DFT results

C-type O₃Y₂, hydrogen-zirconium pair (Hᵢ–Zr_{Y}), charge 0, on the Y site with 6 O at 2.28 Å, atom: Zr with 6 O at 2.07 to 2.15 Å, part of the defect
functional: HSE06 ΔSCF on r²SCAN geometries
remark: such values missed their lab check, which had only other elements
core-level Zr 3d binding-energy shift (relative to Zr on Y's site at charge +1): -0.25 eV

AlN, hydrogen-zirconium pair (Hᵢ–Zr_{Al}), charge 0, atom: Zr with 1 H at 1.86 Å and 5 N at 2.05 to 2.92 Å, part of the defect
functional: HSE06 ΔSCF on r²SCAN geometries
remark: such values missed their lab check, which had only other elements
core-level Zr 3d binding-energy shift (relative to Zr on Al's site at charge +1): -0.89 eV